DFT results

Formula  Case  Theory  Remark  Initial-state contribution to the Hf 4f7/2 core-level shift relative to the substrate peak [eV]
hydroxylated monoclinic HfO2(-111), with 2.3 terminal OH and 2.3 bridging OH per nm²  surface Hf atom (bonded to 6 O, and to C of the adsorbate; 1.6 Å below the adsorbate-free surface's top heavy atom) beside the adsorbed product of the step Ni(CO)4 → Ni(CO)3* + CO, coverage 0.76 per nm²  r2SCAN ΔSCF on r2SCAN+rVV10 geometries  its lab check passed, but had no case like this; the product may have lower forms; less sure for a transition metal in a compound  0.16